First-principles data

At the PBE+D3(BJ) level, a neutral tungsten interstitial (W_i) in WSe2 (space group P63/mmc, #194) (-3% biaxial (0001) strain, 24-atom supercell, Se-rich conditions) shows a defect formation enthalpy ΔHf of 6.2 eV.